Computed values

Task: estimate the GGA-PBEsol result for CsRbSnBrCl3I2 [C2].
Answer: m_h* (harmonic average over directions) 1.087 m_0, G_Hill 4.13 GPa, E_VRH 10.93 GPa, largest normal-mode wavenumber at the simulation cell's Brillouin-zone center 271.7 cm-1, Voigt-Reuss-Hill Poisson ratio ν_VRH 0.322 and longitudinal sound velocity v_l (polycrystalline) 1.970 km s⁻¹

Q: What does r2SCAN meta-GGA give for NaAgCdPbO4 [No. 82]?
A: The lowest optical phonon frequency at Γ (imaginary shown as negative) is 36.70 cm-1.

Q: What does PET-MAD-S 1.6+D3(BJ) (machine-learned potential) give for NaInH4 [No. 63] (remark: without LO-TO splitting)?
A: The ω_max(Γ) is 1746 cm-1.

Q: What does HISS+SOC give for In7P2Sb5 [No. 160]?
A: The calculated band gap E_g is 0.00 eV.

Q: What does DFT-LDA give for In3Ga2N4As [R3m] (remark: doubtful: it includes the strain energy of another functional's geometry)?
A: The formation energy from the elements is -0.24 eV/atom.

Task: estimate the r²SCAN+SOC result for PdAg3 [No. 139].
Answer: electronic density of states near the Fermi level (within about 0.2 eV) 0.266 states/eV per atom and ⟨v_F⟩ 10.90 10⁵ m/s

Q: What does HSE06 hybrid DFT give for BaRuAs [P4/nmm] (+1% biaxial strain in the (001) plane)?
A: The V/N is 29.3 Å³/atom.

Q: What does BEEF-vdW give for Zn4SSe2Te [No. 38]?
A: The formation energy from the elements is -0.66 eV/atom.